[r2SCAN] Sr2AgGa4Ge3 (P-4m2): ⟨V_Bader⟩(Sr) = 19.7 Å^3, ⟨V_Bader⟩(Ag) = 23.8 Å^3, ⟨V_Bader⟩(Ga) = 19.8 Å^3, ⟨V_Bader⟩(Ge) = 24.9 Å^3
[r2SCAN] Li2TlInS4 (I-4): ΔH_f = -0.95 eV/atom
[r2SCAN] Y2Rh3Pt (R-3m): C_abs/V of a small sphere in water (400–700 nm) = 13 μm²/μm³, C_abs/V of a small sphere in water (700–1350 nm) = 3.4 μm²/μm³
[r2SCAN] antiperovskite Li3HSe: energy separation between the two highest valence bands = 2.27 eV